Computed values

formula  system  functional  remark  result
a shorted capacitor of polar (Pca21) Hf0.5Zr0.5O2 (001) between Mo(110) electrodes  8 cation planes thick, ordered alloy, bcc Mo strained to fit the film, abrupt single-domain model, polarization counted from cubic fluorite, with Ti in place of the metal of the electrode's first plane at its top interface, polarized toward the top interface, at the interface that the polarization points away from  r2SCAN+rVV10  not checked against measurements  areal density of contacts from the film's O to the electrode's Mo 18.9 per nm²; shortest length of contacts from the film's O to the electrode's Mo 2.08 Å; mean length of contacts from the film's O to the electrode's Mo 2.19 Å; areal density of contacts from the film's Zr to the electrode's Mo 13.9 per nm²; shortest length of contacts from the film's Zr to the electrode's Mo 2.93 Å; mean length of contacts from the film's Zr to the electrode's Mo 3.36 Å
a shorted capacitor of polar (Pca21) HfO2 (001) between Mo(110) electrodes  8 cation planes thick, bcc Mo strained to fit the film, abrupt single-domain model, polarization counted from cubic fluorite, with 1/2 O added for each outermost cation at its top interface, polarized away from the top interface, at the interface that the polarization points away from  r2SCAN+rVV10  not checked against measurements  areal density of contacts from the film's O to the electrode's Mo 29.3 per nm²; shortest length of contacts from the film's O to the electrode's Mo 2.05 Å; mean length of contacts from the film's O to the electrode's Mo 2.18 Å; areal density of contacts from the film's Hf to the electrode's Mo 22.9 per nm²; shortest length of contacts from the film's Hf to the electrode's Mo 3.04 Å; mean length of contacts from the film's Hf to the electrode's Mo 3.52 Å